| compound | system | method | remark | impurity segregation energy, bulk Ta interstitial site as zero (negative = exothermic segregation) [eV] |
|---|---|---|---|---|
| C at the Σ3 (111)[1-10] symmetric tilt grain boundary in bcc Ta | substituting on the most compressed Ta site, one solute atom per 0.76 nm² | r2SCAN | this method missed its lab check; the solute relaxes over 1 Å off that site | 0.21 |